Task: estimate the DFT-PBEsol result for a neutral N interstitial in Sc3Zn2Ga [P-3m1] (36-atom cell, from the pure elements).
Answer: formation enthalpy -1.98 eV

Task: estimate the LAK result for a neutral Zr antisite on the Hf site (Zr_{Hf}) in ordered Hf0.5Zr0.5SSe [P2_1/m, No. 11] (vs. pure elements, 24 atoms/cell) (remark: doubtful: it includes the strain energy of another functional's geometry).
Answer: formation enthalpy 0.06 eV

Q: What does r2SCAN+SOC give for a neutral vanadium antisite on the Zn site in VZn2Ga [P4/mmm, No. 123] (vs. pure elements, 32 atoms/cell)?
A: The formation enthalpy is 0.43 eV.

Q: What does MACE-MPA-0 (machine-learned potential) give for a neutral Sb-on-Hf antisite (4-fold site) in Hf5Sb3 [Fmmm] (32-atom cell, Hf-rich)?
A: The formation enthalpy is 3.83 eV.

Task: estimate the optPBE-vdW result for a neutral Ar interstitial (Ar_{i}) in RaThN2 [P6_3/mmc, No. 194] (vs. pure elements, 32 atoms/cell) (remark: doubtful: it includes the strain energy of another functional's geometry).
Answer: formation enthalpy 6.11 eV

Task: estimate the DFT-PBEsol result for a neutral F interstitial (F_{i}) in Na5HCl4 [I4/mmm, No. 139] (vs. pure elements, 30 atoms/cell).
Answer: formation enthalpy -0.60 eV

Q: What does DFT-r2SCAN give for a neutral Au antisite on the Ag site (Au_{Ag}) in AuAg2Sn [P4/mmm, No. 123] (vs. pure elements, 32 atoms/cell)?
A: The formation enthalpy is 0.00 eV.

Q: What does DFT-r2SCAN give for a neutral vacant Si site (Va_{Si}) in ordered Ta0.5Nb0.5SiP [P4mm, No. 99] (vs. pure elements, 24 atoms/cell)?
A: The formation enthalpy is 1.66 eV.

Q: What does DFT-r2SCAN give for the neutral Sb self-interstitial (Sb_{i}) in ordered In0.125Ga0.875P0.125Sb0.875 [Cm, No. 8] (vs. pure elements, 32 atoms/cell) (remark: doubtful)?
A: The formation enthalpy is 3.27 eV.

Q: What does BEEF-vdW give for a neutral Zn antisite on the Hf site (Zn_{Hf}) in ordered Hf0.5Ti0.5IrCoZn [P-4m2, No. 115] (vs. pure elements, 32 atoms/cell)?
A: The formation enthalpy is 1.81 eV.

Task: estimate the DFT-HSE06 result for a neutral vacant Ru site (Va_{Ru}) (next to 6 Hf and 2 Zr) in ordered Hf0.75Zr0.25Ru [Pmmm, No. 47] (vs. pure elements, 32 atoms/cell) (remark: doubtful: it includes the strain energy of another functional's geometry).
Answer: formation enthalpy 2.92 eV

Task: estimate the PET-OMAD-S (machine-learned potential) result for a neutral vacant Nb site (Va_{Nb}) in NbPd6Sn [P4/mmm, No. 123] (vs. pure elements, 32 atoms/cell).
Answer: formation enthalpy 1.71 eV

Task: estimate the DFT-HSE06 result for a neutral Sn-on-Ir antisite in Sc3Ir2NiSn3 [P31m] (27-atom cell, from the pure elements) (remark: doubtful: it includes the strain energy of another functional's geometry).
Answer: formation enthalpy 2.38 eV

Task: estimate the rVV10 result for a neutral B interstitial (B_{i}) in TiNbZn4 [F-43m, No. 216] (vs. pure elements, 24 atoms/cell) (remark: doubtful: it includes the strain energy of another functional's geometry).
Answer: formation enthalpy 1.63 eV

Q: What does OFR2 give for a neutral vacant Bi site (Va_{Bi}) in InSnBi [P3m1, No. 156] (vs. pure elements, 27 atoms/cell) (remark: doubtful: it includes the strain energy of another functional's geometry)?
A: The formation enthalpy is -0.19 eV.

Task: estimate the DFT-PBEsol result for a neutral Mn antisite on the Zn site (Mn_{Zn}) in ZnMn3O7 [R-3, No. 148] (vs. pure elements, 44 atoms/cell) (remark: not the ground state).
Answer: formation enthalpy 0.35 eV